Computed values

hexagonal Ti4N2AsSb (space group P-6m2, no. 187), Si-for-As substitution, on 1 of 4 sublattice sites
functional: OFR2
remark: doubtful: it includes the strain energy of another functional's geometry
substitution energy E_sub: 1.00 eV

tetragonal AlCuPt2 (space group P4/mmm, no. 123), Fe-for-Al substitution, on 1 of 8 sublattice sites
functional: PET-OMat-S (machine-learned potential)
substitution energy E_sub: 2.07 eV

zinc-blende InSb, Pd-for-In substitution, on 1 of 16 sublattice sites
functional: r2SCAN
remark: doubtful
substitution energy E_sub: 0.98 eV

rhombohedral Rh3Te8 (space group R-3, no. 148), P-for-Te substitution (4-fold site), on 1 of 24 sublattice sites
functional: TPSS
remark: doubtful: it includes the strain energy of another functional's geometry
substitution energy E_sub: 0.23 eV

cubic Mg2Ca6O (space group Fm-3m, no. 225), Cl-for-O substitution, on 1 of 4 sublattice sites
functional: HSE06
substitution energy E_sub: 2.55 eV

In7GaTe8 (space group C2), Cd substituting for In (site 5 of 5), 1 in 14
functional: r2SCAN
substitution energy E_sub: 0.23 eV

Zn2TiO4 (space group P4322), Ga substituting for Ti, 1 in 4
functional: r2SCAN
substitution energy E_sub: 5.61 eV

L12 Rh3Ta, Cd-for-Ta substitution, on 1 of 8 sublattice sites
functional: PBEsol
remark: doubtful
substitution energy E_sub: 2.65 eV

orthorhombic CrVB2 (space group Amm2, no. 38), Ti-for-vanadium substitution, on 1 of 7 sublattice sites
functional: rev-vdW-DF2
remark: doubtful: it includes the strain energy of another functional's geometry
substitution energy E_sub: -0.24 eV

hexagonal Ni12Hf2P7 (space group P-6, no. 174), Zr-for-Hf substitution (18-fold site), on 1 of 4 sublattice sites
functional: r2SCAN
substitution energy E_sub: -0.45 eV

tetragonal Hf2Si (space group I4/mcm, no. 140), Li-for-Hf substitution, on 1 of 16 sublattice sites
functional: r2SCAN
substitution energy E_sub: 2.57 eV

tetragonal AuNiTaTi (space group P4mm, no. 99), Cu-for-Ni substitution, on 1 of 8 sublattice sites
functional: PBEsol
substitution energy E_sub: 0.56 eV